First-principles data

orthorhombic WTi₃CN (010) (space group Imm2), d_slab = 6.4 Å / DFT-PBE / γ_surf 1.97 J/m^2
orthorhombic Ca-Pd-Cd compound Ca₂PdCd (010) (space group Amm2), d_slab = 6.2 Å / PET-OMat-S (machine-learned potential) / γ_surf 0.55 J/m^2
tetragonal potassium iridium oxide K₄IrO₄ (100) (space group I4/m), d_slab = 15.6 Å / PW91 (remark: doubtful: it includes the strain energy of another functional's geometry) / γ_surf 0.55 J/m^2
Nb2N3 (space group P-3m1), (10-10) surface, 5.2 Å film / DFT-PBEsol / γ_surf 2.17 J/m^2
beta-cobalt (001), d_slab = 15.7 Å / EAM (force field) / γ_surf 2.47 J/m^2 [lab value: Co (Fm-3m): mean surface energy = 2.282 J/m² (high temperature, near melting point)]
L10 CuNi (101), d_slab = 10.0 Å / DFT-PBE (remark: doubtful: it includes the strain energy of another functional's geometry) / γ_surf 1.87 J/m^2
rhombohedral ordered InAs₀.₆Sb₀.₄ (112̄0) (space group R3m), d_slab = 4.4 Å / MACE-MPA-0+D3(BJ) (machine-learned potential) / γ_surf 0.53 J/m^2
trigonal AgAlS₂ (silver aluminum sulfide) (space group P3m1), (112̄0) surface, d_slab = 8.7 Å / DFT-PBEsol / γ_surf 0.45 J/m^2
trigonal HgCd₂SeTe₂ (112̄0) (space group P3m1), d_slab = 6.7 Å / DFT (LDA) (remark: doubtful: it includes the strain energy of another functional's geometry) / γ_surf 0.34 J/m^2
monoclinic tungsten iridium oxide WIrO₄ (001) (space group P2₁/c), d_slab = 10.4 Å / DFT-r2SCAN (remark: doubtful: it includes the strain energy of another functional's geometry) / γ_surf 1.15 J/m^2
LiAg2Cd (space group Fm-3m), (110) surface, 4.7 Å film / r2SCAN+D3(BJ) (remark: doubtful: it includes the strain energy of another functional's geometry) / γ_surf 0.97 J/m^2
In2GaAl2As5 (space group Cm), (010) surface, 8.4 Å film / DFT-PBEsol (remark: doubtful: it includes the strain energy of another functional's geometry) / γ_surf 0.64 J/m^2
zircon-type yttrium orthovanadate (110), d_slab = 5.0 Å / RPBE (remark: doubtful: it includes the strain energy of another functional's geometry) / γ_surf 0.47 J/m^2
BiSb3SeTe5 (space group Cm), (010) surface, 4.3 Å film / DFT-PBEsol / γ_surf 0.27 J/m^2
Mg2Zn (space group I4/mmm), (101) surface, 15.5 Å film / PET-OMAD-S (machine-learned potential) / γ_surf 0.89 J/m^2
monoclinic TaAlN₂O (010) (space group Cc), d_slab = 9.2 Å / DFT-PBE / γ_surf 1.54 J/m^2